First-principles data

compound	space group	system	functional	theoretical energy band gap [eV]
Hf2VAu	P4/mmm	on the lattice of Ti2VAu	LDA (VWN)	0.0